Simulation summary

CuPO2 (P4mm)
functional: PBEsol
remark: doubtful
formation energy: -0.5 eV/atom

GeSSe, freestanding sheet
functional: MACE-MPA-0 (machine-learned potential)
formation energy: -0.1 eV/atom